Calculated properties

## hexagonal Er (P6₃/mmc)
vdW-DF3-opt2 results
remark: 4f moments left out
Er spin moment: 0.00 Bohr magnetons
observed: ordered moment = 9 μB (hcp, for Er, neutron diffraction)